Calculated properties

We ran transition-state theory on RPBE//r²SCAN+rVV10 on the reaction O-SiH3* + H2Se → O-SiH2(SeH)* + H2 (co-reactant's ligand exchange; following O-H* + SiH3(NiPr2) → O-SiH3* + HNiPr2; the grafted Si is bonded to one O of the surface) on α-cristobalite SiO2(101) surface with 4.9 single silanol groups/nm² (1.63 nm² cell) (remark: r2SCAN+rVV10 missed its lab check on barriers) and found that its log10 of the rate of crossing the barrier in s⁻¹ (from the gas at 1 Torr, per free site, 100 °C) is -21.8, its log10 of the rate of crossing the barrier in s⁻¹ (from the gas at 1 Torr, per free site, 200 °C) is -17.0, its log10 of the rate of crossing the barrier in s⁻¹ (from the gas at 1 Torr, per free site, 300 °C) is -13.8 and its log10 of the rate of crossing the barrier in s⁻¹ (from the gas at 1 Torr, per free site, 400 °C) is -11.5.
When the etch step (*Si)(*SiF)2SiF + HCl(g) → (*Si)(*SiF)SiClF + *SiHF (HCl breaking the Si-Si chain bond) on Si(110) surface with each topmost Si atom bonded to one F atom (1.25 nm² cell) is calculated with transition-state theory on RPBE//r²SCAN+rVV10 (remark: r2SCAN+rVV10 missed its lab check on barriers), the log10 of the rate of crossing the barrier in s⁻¹ (from the gas at 1 Torr, per free site, 25 °C) is -32.8, the log10 of the rate of crossing the barrier in s⁻¹ (from the gas at 1 Torr, per free site, 250 °C) is -17.5 and the log10 of the rate of crossing the barrier in s⁻¹ (from the gas at 1 Torr, per free site, 600 °C) is -9.3.